Calculated properties

crystal; space group; system; functional; remark; result
the reaction AlCl* → Al* + Cl* on Al-terminated NiAl(100); -; -; RPBE//rev-vdW-DF2; this method puts whole depositions too far uphill; reaction energy at infinite separation of the adsorbed species -0.03 eV
wurtzite gallium nitride; -; N_i-Sc_Ga associate, 0 charge state, S = 1/2, symmetry close to C1; PBEsol on HSE06 geometries; -; "integrated spin density summed over all Ga sites 0.09 electrons; integrated spin density summed over all N sites 0.91 electrons; integrated spin density summed over all Sc sites 0.00 electrons"
reaction Ru(cymene)(tmm)* + O* → Ru(cyclo[C(C(CH3)2)CHCHC(CH3)CHCH])(tmm)* + OH* on Ru(0001); -; cymene: p-cymene, tmm: trimethylenemethane; harmonic transition-state theory on optB88-vdW//rev-vdW-DF2; "the same calculation in rev-vdW-DF2 missed its lab check on barriers; an adsorbate's ring lies on the surface, and has nearly left its metal; only an estimate, as no saddle converged"; log10 kb (s⁻¹ per site, unit coverages) at 300 °C -18.6
amorphous oxide with a metal composition of In:Ga:Zn = 1:4:1; -; "Ga atom (bonded to 4 O; 3.06 Å from the defect) at an O vacancy (charge +2; the missing O was bonded to 2 In and 1 Ga; nearest metals In at 2.3 Å, Ga at 2.7 Å, In at 2.8 Å, Ga at 3.1 Å and Ga at 3.3 Å)"; LAK on r²SCAN geometries; "such values missed their lab check; a learned potential made the glass"; ⁷¹Ga quadrupole coupling constant (C_Q) 15.8 MHz
wurtzite cadmium sulfide; P6_3mc, #186; point defect Te_S; r²SCAN+rVV10 with HSE06 band edges; -; only stable charge state 0.00 e
(101)-oriented alpha-cristobalite SiO2 with 4.9 Q3 Si-OH surface sites per nm²; -; band of the wag of NH2 bonded to Hf (one mode per cell) at the reacting site after the step O-HfBr3* + NH3 → O-HfBr2(NH2)* + HBr (earlier: HfBr4 binds at O-H and loses Br as HBr), 1.6 nm² surface cell; DFT (PBEsol); "such values missed their lab check in r2SCAN+rVV10; another conformer than in r2SCAN+rVV10; the product may have lower forms; less sure, as it couples to atoms that were held"; harmonic wavenumber 528 cm^-1
amorphous In-Ga-Zn oxide (In:Ga:Zn = 1:3:2); -; "Ga atom (bonded to 5 O; 3.81 Å from the defect) at an O vacancy holding two H (charge +2; as one H on metal and a hydroxyl; the missing O was bonded to 2 Ga and 2 Zn; nearest metals Zn at 1.5 Å, Ga at 1.9 Å, Zn at 2.2 Å, Ga at 2.3 Å and Ga at 3.3 Å)"; HSE06 on r²SCAN geometries; "such values missed their lab check; a learned potential made the glass"; ⁷¹Ga quadrupole coupling constant (C_Q) -21.3 MHz
gas-phase dissociative electron attachment e⁻ + TeMe(NEt2) → TeMe⁻ + NEt2; -; -; ωB97M-V//ωB97X-D3(BJ); not checked against measurements; thermodynamic energy threshold E_thr at 0 K 0.01 eV
niobium carbide; Fm-3m, #225; N trapped at a vacancy of Nb, N coordinated to 5 Nb, host C in off-lattice positions; DFT (r2SCAN); -; "shortest N-Nb interatomic distance 2.19 Å; N–vacancy distance (vacancy on the nearest ideal C site) 0.13 Å; distance from N to the nearest Nb vacancy 2.4 Å"
ZnTe; F-43m; Ge on Zn's site, in its lowest form at each charge; DFT (r2SCAN); not checked against measurements; "E(2+/1+) - E_VBM 0.20 eV; pressure dependence of the (+2/+1) level above EV, d(ET − EV)/dP -3 meV/GPa; linear pressure coefficient of E_CBM − ε(+2/+1) 104 meV/GPa"
amorphous In-Ga-Zn oxide (In:Ga:Zn = 5:1:6); -; "O atom (bonded to 3 In and 1 Ga; 3.34 Å from the defect) at an O vacancy with one H 2.6 Å away (charge -1; as H on metal; the missing O was bonded to 2 In and 2 Zn; the metals nearest to the vacant site are In at 1.6 Å, In at 1.9 Å, Zn at 2.6 Å, Zn at 2.7 Å and Zn at 2.9 Å)"; DFT (r2SCAN); "not checked against measurements; a learned potential made the glass; it may ionize in a larger cell; metals trap two of the electrons, and in HSE06 such forms are almost never as stable as charge +1; without the cell's charged background, about 0.2 eV higher per unit of positive charge; with the core hole its sign may differ"; "initial-state O 1s core-level binding energy shift relative to the O average in the defect-free film 0.15 eV; initial-state contribution to the O 1s binding energy shift, referenced to the same atom with no defect present -0.36 eV"
tetragonal rutile tin dioxide; -; Nb_Sn-Al_Sn associate, charge +1, spin 1/2, about Cs symmetry, nucleus: Sn with 6 O at 2.05 to 2.10 Å, 4.63 Å from the atom with the most spin, mean of 2 alike; DD-PBE0 on HSE06 geometries; -; atomic spin population (Voronoi partitioning) 0.000 electrons
the reaction SiH3CH3* → CH3* + SiH3* on Ni/Si-terminated NiSi(111) precovered with 2.6 PF3 per nm²; -; 1.16 nm² cell; optB88-vdW//rev-vdW-DF2; "the same calculation in rev-vdW-DF2 missed its lab check on clean surfaces' barriers; the clean surface was searched harder than the layer"; ΔΔE_TS (covered − clean, each vs. gas phase) 0.13 eV
α-alumina; -; point defect Fe_i, charge +2, atom: Al with 6 O at 1.83 to 1.98 Å and 1 Fe at 2.22 Å, 2.2 Å from the defect; r²SCAN ΔSCF; "such values missed their lab check, which had only other elements; the ground state's spin is unsure"; "EB(Al 2p) − EB(Al 2p, perfect crystal) 0.83 eV; initial-state Al 2p binding-energy shift with respect to the pristine crystal 1.01 eV; final-state contribution to the Al 2p core-level shift relative to the perfect crystal -0.18 eV"
InGaZnO4 (amorphous, clean surface); -; "etch step *InCl + HCl(g) → *InCl-Cl + H (on 1 O) (HCl splitting its H-Cl bond; once the site has reacted with 1 HCl), site with one In initially coordinated to four O (1.96, 2.01, 2.13, 2.22 Å), 1.16 nm² surface cell"; r²SCAN+rVV10; "one patch of a glass that a learned potential made; the reference surface relaxed to a lower form; the saddle may be that of another motion; the site starts with other ligands than the equation's; charges from the smooth valence density"; "q_Bader(reacting In) at the TS 1.84 e; q_Bader(reacting O) at the TS -1.17 e; q_Bader(reacting Cl) at the TS -0.28 e; q_Bader(reacting H) at the TS 0.34 e"
one V atom on substrate-free graphene with a V6 hole (one C6 ring removed) and one F attached to each of its 6 rim atoms; -; saddle-point geometry for through-sheet diffusion; r²SCAN+rVV10; -; "normal distance to the central plane of the 2D layer 1.40 Å; QTAIM charge of V 1.24 e; Hirshfeld moment on V 2.87 Bohr magnetons; net magnetic moment (spin) 3 Bohr magnetons; nearest-neighbor V–F distance 1.94 Å; nearest-neighbor V–C distance 2.01 Å"